[DFT (r2SCAN)] Ga7AgCa2 (P-4m2): width of hyperbolic range = 0.19 eV, mean interband ε2 from 800 to 2500 nm = 28
[DFT (r2SCAN)] AuPt3B (R-3m): width of hyperbolic range = 0.00 eV, mean interband ε2 from 800 to 2500 nm = 41
[DFT (r2SCAN)] Ta3Mo (P21/m): width of hyperbolic range = 0.00 eV, mean interband ε2 from 800 to 2500 nm = 44
[DFT (r2SCAN)] Pd3MgLa2Ge4 (P-4m2): width of hyperbolic range = 0.00 eV, mean interband ε2 from 800 to 2500 nm = 25
[r²SCAN+rVV10] ordered In1.75Ga0.25Bi (C2/m): width of hyperbolic range = 0.00 eV, mean interband ε2 from 800 to 2500 nm = 62
[DFT (r2SCAN)] Pr2Zn5Sn (Cmcm): width of hyperbolic range = 0.00 eV, mean interband ε2 from 800 to 2500 nm = 36
[DFT (r2SCAN)] In3PtRh2 (P-3m1): width of hyperbolic range = 0.00 eV, mean interband ε2 from 800 to 2500 nm = 18
[DFT (r2SCAN)] GaNi2Sc (P63/mmc): width of hyperbolic range = 0.00 eV, mean interband ε2 from 800 to 2500 nm = 27
[r²SCAN+rVV10] In4I4Br (C2/m): width of hyperbolic range = 0.00 eV, mean interband ε2 from 800 to 2500 nm = 4.5
[DFT (r2SCAN)] AlPt2Li4Ge (P-4m2): width of hyperbolic range = 0.00 eV, mean interband ε2 from 800 to 2500 nm = 35
[DFT (r2SCAN)] Co2HfSiB (I4mm): width of hyperbolic range = 0.00 eV, mean interband ε2 from 800 to 2500 nm = 31
[r²SCAN+rVV10] Bi2Ni3 (P-3m1): width of hyperbolic range = 0.00 eV, mean interband ε2 from 800 to 2500 nm = 36
[DFT (r2SCAN)] Ag4MgSc (Cmmm): width of hyperbolic range = 0.00 eV, mean interband ε2 from 800 to 2500 nm = 22
[DFT (r2SCAN)] Al3Ga8Sr3 (Immm): width of hyperbolic range = 0.00 eV, mean interband ε2 from 800 to 2500 nm = 42
[DFT (r2SCAN)] CrB-type PtTh: width of hyperbolic range = 0.00 eV, mean interband ε2 from 800 to 2500 nm = 31
[DFT (r2SCAN)] AlGa6Ag3 (P-3m1): width of hyperbolic range = 0.00 eV, mean interband ε2 from 800 to 2500 nm = 79
[DFT (r2SCAN)] InAu2Tb2 (P4/mbm): width of hyperbolic range = 0.00 eV, mean interband ε2 from 800 to 2500 nm = 39
[DFT (r2SCAN)] GaInMg5 (P4/mmm): width of hyperbolic range = 0.00 eV, mean interband ε2 from 800 to 2500 nm = 42
[DFT (r2SCAN)] Pt4Mg4Sr3 (Immm): width of hyperbolic range = 0.00 eV, mean interband ε2 from 800 to 2500 nm = 31
[DFT (r2SCAN)] Zn5Cu4Ir (P4/mmm): width of hyperbolic range = 0.00 eV, mean interband ε2 from 800 to 2500 nm = 39
[DFT (r2SCAN)] Pd2YLiP2 (P-3m1): width of hyperbolic range = 0.00 eV, mean interband ε2 from 800 to 2500 nm = 16
[DFT (r2SCAN)] PdSe2 (Pbcn): width of hyperbolic range = 0.00 eV, mean interband ε2 from 800 to 2500 nm = 41
[DFT (r2SCAN)] Cd4Sr2Ba (Immm): width of hyperbolic range = 0.00 eV, mean interband ε2 from 800 to 2500 nm = 35
[DFT (r2SCAN)] Mg2NiIn3 (Cmcm): width of hyperbolic range = 0.00 eV, mean interband ε2 from 800 to 2500 nm = 48